Calculated properties

formula & space group & case & functional & remark & result \\
\hline
VMoN2 & P63/mmc & (11-20) surface, 5.6 Å film & r2SCAN & - & surface energy γ 2.75 J/m2 \\
rhombohedral CaTlScN$_{2}$ & #160 & (11$\bar{2}$0) facet, 3.4 Å film & rev-vdW-DF2 & - & calculated smallest valence-to-conduction band gap at the same k-point 0.968 eV \\
monoclinic Si$_{3}$CGe$_{2}$ & #8 & As at the Ge position ($\mathrm{As_{Ge}}$) (site 4 of 4), 25% As & r2SCAN & - & cell length a 13.50 Å; b 3.674 Å; c 8.526 Å; average bond length at the dopant site (4 nearest neighbors) 2.402 Å; atomic volume change ΔΩ/Ω$_{0}$ 0.429 % \\
trigonal HfNb$_{3}$S$_{8}$ & #164 & isolated sheet, 1 layer & PBE+D3(BJ) & - & cleavage energy E$_{cl}$ 0.53 J/m2 \\
BaPb3 & R-3m & (0001) surface, 5.7 Å film & PBE & - & workfunction 2.72 eV \\
SnPtSe$_{2}$S$_{2}$ & - & isolated sheet & r2SCAN & doubtful: it includes the strain energy of another functional's geometry & enthalpy of mixing from the two-dimensional end members SnPtS$_{4}$ and SnPtSe$_{4}$ of the same structure type 22.14 meV/atom \\
Ni2GeSi & Pmm2 & (110) surface, 6.9 Å film & PBE & - & mean nearest-neighbor separation 2.357 Å; slab thickness between the outermost nuclei 4.833 Å; closest atom–atom distance 2.304 Å \\
α-cristobalite SiO2 & P41212 & B substituting for Si, 1 in 8 & PBE & - & total magnetic moment per cell 1 μ_B; maximum atom-resolved spin moment 0.241 μ_B \\
Si3GeO8 & C2 & neutral O vacancy (site 2 of 4), 24-atom cell & PBE & doubtful & maximum host-atom displacement 0.900 Å \\
trigonal IrAl & #156 & under -3% of biaxial strain in the (0001) plane & LDA & - & N(E) within ~0.4 eV of E$_{F}$ 0.548 states/eV per atom \\
3R-AgInO$_{2}$ & - & Pb at the Ag position ($\mathrm{Pb_{Ag}}$), 1 in 7 & PET-MAD-S 1.6 (machine-learned potential) & - & energy of substitution -0.37 eV \\
rhombohedral HgZnSSe & #160 & (11$\bar{2}$0) facet, 8.3 Å film & HSE06 & - & calculated smallest valence-to-conduction band gap at the same k-point 2.053 eV \\
tetragonal KInTe$_{2}$ & #140 & Ti at the In position ($\mathrm{Ti_{In}}$), 1 in 8 & r2SCAN & doubtful: it includes the strain energy of another functional's geometry & energy of substitution -0.21 eV \\
In2Ga3AlN6 & P3m1 & neutral N vacancy (site 1 of 6), 48-atom cell & HSE06 & doubtful & total magnetic moment per cell 1 μ_B \\
trigonal InAlSb$_{2}$ & #156 & - & PBEsol & - & cell length a 4.487 Å; c 21.94 Å \\
InGaAl2O6 & R3 & neutral In vacancy, 40-atom cell, from the pure elements & MACE-MPA-0+D3(BJ) (machine-learned potential) & - & formation energy 7.83 eV \\
rhombohedral SnSi$_{7}$ & #160 & - & PBE & - & cell length a 3.965 Å; c 39.03 Å \\
rhombohedral WS$_{2}$ & - & isolated sheet, 5 layers & PET-OMat-S+D3(BJ) (machine-learned potential) & - & cleavage energy E$_{cl}$ 0.54 J/m2 \\
rutile CrO2 & P42/mnm & (100) surface, 8.9 Å film & PBE & - & mean nearest-neighbor separation 1.841 Å; slab thickness between the outermost nuclei 8.508 Å; closest atom–atom distance 1.776 Å \\
Ca3Cu2O4Cl2 & I4/mmm & - & PBE & - & N(E) within ~0.4 eV of E$_{F}$ 0.143 states/eV per atom \\
hexagonal Ti$_{5}$Nb & #191 & neutral Nb-on-Ti antisite ($\mathrm{Nb_{Ti}}$) (11-fold site), 36-atom cell & r2SCAN & - & N(E) within ~0.4 eV of E$_{F}$ 1.144 states/eV per atom \\
LaScTe & P4/nmm & (100) surface, 11.1 Å film & revPBE & - & N(E) within ~0.2 eV of E$_{F}$ 1.131 states/eV per atom \\
monoclinic Ga$_{4}$TeSe$_{3}$ & #10 & isolated sheet, 2 layers & HSE06@PBE & - & calculated VBM–CBM gap 2.02 eV \\
trigonal Se & #154 & neutral H interstitial ($\mathrm{H_{i}}$), 27-atom cell, from the pure elements & PBE & doubtful: it relaxed to a cell whose proportions differ from the given one's by over 8% & formation energy 0.76 eV \\